Computed values

Within PET-OMat-S (machine-learned potential), Co3PdB2 (Fmm2, No. 42) (-1.5% uniaxial deformation along [001]) is found to have a total energy per atom referenced to zero strain of 1.899 meV per atom and a uniaxial tensile stress (negative in compression) of -4.228 GPa.